DFT results

| crystal | space group | case | method | calculated widest gap near the Fermi level [eV] | calculated gap between filled and empty levels [eV] | expt. |
|---|---|---|---|---|---|---|
| ZnO | - | - | hybrid DFT (HSE06) | 2.436 | 2.436 | band gap = 3.3 eV (298 K) |
| YAlO3 | R-3c | - | DFT (PBE) | 5.165 | 5.165 | - |
| Sb2SeTe2 | - | ultrathin sheet | DFT (LDA) | 0.778 | 0.778 | - |
| NbTaO5 | P1, triclinic | vanadium-on-Ta substitution (site 3 of 3), site fraction 1/6 | DFT (r2SCAN) | 2.776 | 2.776 | - |